Calculated properties

amorphous SiO2 with 4.1 OH per nm², Cl atom (in Cl2Zr; bonded to Zr; one of 2 alike) of the adsorbed product of the step O-H* + O-ZrCl3* → (O)2ZrCl2* + HCl (earlier: ZrCl4 binds at O-H and loses Cl as HCl), coverage 0.69 per nm² / r2SCAN ΔSCF on r2SCAN+rVV10 geometries (remark: not checked against measurements; one small patch, and a learned potential made the glass; the surface is metastable, as it has a lower form; the product may have lower forms) / core-level Cl 2p3/2 binding-energy shift (relative to Cl bonded to Zr in gaseous ZrCl4) -0.81 eV / initial-state part of the Cl 2p3/2 shift (relative to Cl bonded to Zr in gaseous ZrCl4) -0.36 eV / final-state (screening) part of the Cl 2p3/2 shift (relative to Cl bonded to Zr in gaseous ZrCl4) -0.45 eV